When LaNdNi$_4$Ge$_2$Sb$_2$ (space group #74) is calculated with GGA-PBEsol, the calculated band gap is 0.00 eV.
We ran HSE06 hybrid DFT on NbVRu2 (space group P4/mmm) and found that its calculated band gap is 0.00 eV.
When the (100) Cu$_2$InAlS$_4$ surface (space group #121) (8.1 Å thick film) is calculated with GGA-PBEsol, the calculated band gap is 0.81 eV.
We ran HSE12s on the (010) Ba$_4$AsSe$_2$ surface (space group #63) (15.1 Å thick film) and found that its calculated band gap is 0.00 eV.
When the (001) Y$_3$Ag$_8$ surface (space group #12) (10.9 Å thick film) is calculated with GGA-PBEsol, the calculated band gap is 0.00 eV.
When the (100) surface of Ga3N2P (space group Imm2) (10.2 Å film) is calculated with HSE06 hybrid DFT, the calculated band gap is 2.45 eV.
When the (101) Ba$_3$Mg$_2$ surface (space group #123) (16.8 Å thick film) is calculated with HSE03, the calculated band gap is 0.00 eV.
When the (100) SrNbIr surface (space group #129) (11.3 Å thick film) is calculated with GGA-PBEsol, the calculated band gap is 0.00 eV.
When NiIn$_2$ (space group #70) is calculated with DFT-LDA, the calculated band gap is 0.00 eV.
When a (101) film of Zr$_2$Ge (film thickness ~10 Å) is calculated with GGA-PBEsol, the calculated band gap is 0.00 eV.
We ran MS2 on Mg$_2$CdHgZn$_4$Te$_8$ (space group #38) and found that its calculated band gap is 1.35 eV.
When a (110) film of Sr$_2$Ir (thickness ≈ 8 Å, Co substituted for the outermost Ir) is calculated with HSE06 hybrid DFT, the calculated band gap is 0.00 eV.